Computed values

Compound; Symmetry; Theory; Redshift of the HSE06 gap Eg upon FM alignment of the moments [eV]; HSE06 energy gap of the FM spin configuration [eV]
MnSbS2Br; C2/m; HSE06; 0.33; 1.93
NaMn2F5; Cmcm; HSE06; 0.66; 4.08
Sr2MnGaO5; Ima2; HSE06; 1.87; 1.00
NaCr5S8; P2/m; HSE06; 0.39; 1.16
hexagonal CsNiF3; P63/mmc; HSE06; 0.05; 6.18
NaMnF4; P21/c; HSE06; 0.06; 3.86
thortveitite-type Mn2P2O7; C2/m; HSE06; 0.73; 4.64
K3FeIF5; P4/m; HSE06; 1.43; 2.46
Rb2KFeF6; I4/m; HSE06; 0.10; 5.32
CrAsO4; Cmcm; HSE06; 0.67; 3.29
CaMnO2; R-3m; HSE06; 0.63; 3.28
MnIBr; P3m1; HSE06; 0.61; 3.17
Ba2MnTeO6; Fm-3m; HSE06; 0.27; 2.01
MnF2; Pbcn; HSE06; 0.90; 3.96
rhombohedral Cr2S3; R-3; HSE06; 0.47; 0.87
MnF3; R-3; HSE06; -0.08; 1.07